Crystal  System  Theory  Ionization potential [eV]
P2Te2Se  sheet  DFT (LDA)  4.6